Crystal & Case & Method & Remark & net per-cycle Pt growth at 100 °C [atoms/nm²] & net per-cycle Si growth at 100 °C [atoms/nm²] & net per-cycle Pt growth at 200 °C [atoms/nm²] & net per-cycle Si growth at 200 °C [atoms/nm²] & net per-cycle Pt growth at 300 °C [atoms/nm²] & net per-cycle Si growth at 300 °C [atoms/nm²] \\
\hline
Pt(acac)2–purge–Si2H6–purge sequence for thermal ALD of PtSi on the Si-terminated PtSi(011) substrate (lattice constants b < a < c) & doses: 10 Pa for 2 s then 100 Pa for 10 s, with 5 s purges, acac: acetylacetonate & a mean-field microkinetic model on r2SCAN+rVV10//rev-vdW-DF2 (worse than guessing on published processes) & this model missed its lab check; the model has no sink for the precursor's carbon, so any that stays limits growth; saturation is unsure, as dense layers rebuild the surface; no growth of PtSi, with solid SiO2 favoured; that may be false, as this functional puts deposition too far uphill & 0.00 & 0.00 & 0.00 & 0.00 & 0.00 & 0.00 \\